[HSE06+D3(BJ)] an O vacancy near the interface of amorphous Al2O3 on SnO(001), 4.9 Å into the amorphous Al2O3 from interface 2, at a site bonded to 3 Al (remark: one site in one model; a lower structure may be missing; this method missed its lab check): Fermi level position above the SnO VBM where the stable charge state changes between +2 and 0 = 0.24 eV, E_CBM(SnO) − ε(+2/0) = 0.00 eV, (+2/0) charge transition level above the VBM of amorphous Al2O3 = 3.60 eV, energy from the +2/0 transition level up to the amorphous Al2O3 CBM = 1.83 eV